DFT results

When a Ge dangling bond (backed by three Si) with added Cl near the interface of SiO2 on relaxed Si0.75Ge0.25(001) (Si0.75Ge0.25 side of interface 2, d = 0.6 Å) is calculated with HSE06 (remark: one site in one model), the net spin moment (charge state 0) is 0.00 μB, the length of the Cl atom's shortest bond, to Ge (charge state 0) is 2.169 Å and the intrinsic atomic orbital (IAO) charge of the Cl atom (charge state 0) is -0.28 e.

When interstitial O near the interface of SiO2 on the polar faces of 4H-SiC (0.4 Å into the amorphous SiO2 from interface 2, the C face, (000-1), of 4H-SiC against SiO2, bonded to 1 C + 1 Si at charge +1, bonded to 3 Si at charge -2) is calculated with HSE06 (remark: one site in one model), the net spin moment (charge state 0) is 0.00 μB, the length of the O atom's shortest bond, to C (charge state 0) is 1.439 Å and the intrinsic atomic orbital (IAO) charge of the O atom (charge state 0) is -0.68 e.

We ran HSE06 on H-decorated In_Si near the interface of SiO2 on Si(001), interface model 3 (Si side of interface 1, d = 3.4 Å) (remark: one site in one model; the passivant doesn't stay bonded at the defect; its rebonding leaves an atom further out short of a bond; its depth differs with its charge) and found that its net spin moment (charge state -1) is 1 μB and its largest Hirshfeld spin of one atom, on Si (charge state -1) is 0.48 μB.

When a Si vacancy near the interface of ZrO2/SiO2 on Si(001) (7.2 Å into the Si from interface 1, the upper (001) face of Si against SiO2, at a site bonded to 4 Si) is calculated with HSE06 (remark: one site in one model), the net spin moment (charge state +1) is 1 μB, the shortest distance across the vacancy, Si-Si (charge state +1) is 3.55 Å and the largest Hirshfeld spin of one atom, on Si (charge state +1) is 0.47 μB.

We ran HSE06 on an O vacancy with added F near the Si4O5N2/Si(001) interface (1.5 angstroms inside the Si4O5N2 (amorphous) from interface 1) (remark: one site in one model; the passivant doesn't stay bonded at the defect; its rebonding leaves an atom further out short of a bond) and found that its net spin moment (charge state 0) is 1 μB, its length of the F atom's shortest bond, to Si (charge state 0) is 1.650 Å, its intrinsic atomic orbital (IAO) charge of the F atom (charge state 0) is -0.55 e and its largest Hirshfeld spin of one atom, on Si (charge state 0) is 0.37 μB.

We ran HSE06 on Si on Se's site in free-standing monolayer 1T-SnSe2 (remark: the same atoms are lower as another defect; such sites, shapes and spins missed their lab check) and found that its net spin moment (charge +2) is 0.0 μB, its distance from the Si atom to its nearest neighbour, Se (charge +2) is 2.33 Å, its Bader charge of the Si atom (charge +2) is 0.92 e, its net spin moment (charge +1) is 1 μB, its distance from the Si atom to its nearest neighbour, Se (charge +1) is 2.33 Å and its Bader charge of the Si atom (charge +1) is 0.91 e.

When an O vacancy near the interface of Si2N2O on Si(001) (0.3 Å into the amorphous Si2N2O from interface 1, at a site bonded to 2 Si) is calculated with HSE06 (remark: one site in one model), the net spin moment (charge state +2) is 0.00 μB and the shortest distance across the vacancy, Si-Si (charge state +2) is 2.87 Å.

When W replacing Hf near the interface of amorphous HfO2 on a single WSe2 layer (5.9 Å from interface 1 in a-HfO2, coordinated by 7 O) is calculated with HSE06+D3(BJ) (remark: one site in one model), the net spin moment (charge state 0) is 2 μB, the length of the W atom's shortest bond, to O (charge state 0) is 2.057 Å, the intrinsic atomic orbital (IAO) charge of the W atom (charge state 0) is 1.63 e and the largest Hirshfeld spin of one atom, on W (charge state 0) is 1.57 μB.

We ran HSE06 on V_Si near the Al2O3/Si(001) interface (8.6 Å into the Si from interface 2, the lower (001) face of Si against Al2O3, at a site bonded to 4 Si) (remark: one site in one model) and found that its net spin moment (charge state -3) is 1 μB, its shortest distance across the vacancy, Si-Si (charge state -3) is 3.17 Å and its largest Hirshfeld spin of one atom, on Si (charge state -3) is 0.24 μB.

When one Si atom on free-standing graphene with a six-atom hole (one ring) (where it lands) is calculated with r²SCAN+rVV10 (remark: the spin state depends on the k-mesh), the net spin moment is 2 μB, the size of the largest atomic moment that opposes the main one (in its PAW sphere) is 0.56 μB and the size of the largest atomic moment (in its PAW sphere) is 0.57 μB.

We ran HSE06 on a near-interface O vacancy with added NH, for a-HfO2 on a-SiO2 (5.5 angstroms inside the SiO2 (amorphous) from interface 1) (remark: one site in one model) and found that its net spin moment (charge state +2) is 0.00 μB.

When an O vacancy with added N near the interface of amorphous Al2O3 on β-Ga2O3(-201) (1.1 Å into the β-Ga2O3 from interface 1) is calculated with HSE06 (remark: one site in one model), the net spin moment (charge state 0) is 1 μB, the length of the N atom's shortest bond, to Ga (charge state 0) is 1.875 Å, the intrinsic atomic orbital (IAO) charge of the N atom (charge state 0) is -0.58 e and the largest Hirshfeld spin of one atom, on N (charge state 0) is 0.77 μB.